1. clean TiN(100) surface, N atom (bonded to N and 2 Ti of the surface) of reacted NF3 (split into N (on N and Ti) and 3 × F (on Ti)), surface coverage 0.86 nm⁻²: PBEsol ΔSCF on r2SCAN+rVV10 geometries (remark: its lab check passed, but had no case like this; other products may be lower) EB(N 1s) (EF = 0, calibrated to one experimental line) 397.19 eV, ΔBE(N 1s) vs. the substrate peak -0.24 eV
2. NH2/NH-terminated a-Si3N4 (4.3 NH2 nm⁻², 4.3 NH nm⁻²), surface N atom (bonded to H and 2 Si, and to In of the adsorbate; 0.8 Å below the adsorbate-free surface's top heavy atom) beside reacted InMe3 (split into C2H6In (on N) and CH3 (on Si)), surface coverage 0.86 nm⁻²: r2SCAN ΔSCF on r2SCAN+rVV10 geometries (remark: its lab check passed, but had no case like this; one small patch, and a learned potential made the glass; the surface is metastable, as it has a lower form; other products may be lower) N 1s binding energy (referenced to the vacuum level of the adsorbate-free surface, calibrated to one measured line) 402.21 eV, ΔBE(N 1s) vs. the substrate peak 1.19 eV, N 1s initial-state shift vs. the substrate line 1.12 eV, N 1s core-level shift from the substrate line (final-state part only) 0.07 eV
3. α-cristobalite SiO2(101) with 4.9 single silanols per nm², N atom (in C8H24N4Ta; bonded to 2 C and Ta; accepting an H bond from O; one of 4 alike) of the adsorbed product of the step O-H* + Ta(NMe2)5 → O-Ta(NMe2)4* + HNMe2, coverage 0.61 per nm²: HSE06 ΔSCF on r2SCAN+rVV10 geometries (remark: its lab check passed, but had no case like this; the product may have lower forms) N 1s binding energy (referenced to the vacuum level of the adsorbate-free surface, calibrated to one measured line) 403.60 eV
4. surface-hydroxylated m-HfO2(-111) (2.3 OH_t and 2.3 OH_br per nm²), N atom (in C6H18HfN3; bonded to 2 C and Hf) of reacted Hf(NMe2)4 (split into C6H18HfN3 (on Hf and O) and C2H7N (with H from the slab, with no bond to the surface)), surface coverage 0.76 nm⁻²: r2SCAN ΔSCF on r2SCAN+rVV10 geometries (remark: its lab check passed, but had no case like this; other products may be lower) N 1s binding energy (referenced to the vacuum level of the adsorbate-free surface, calibrated to one measured line) 402.60 eV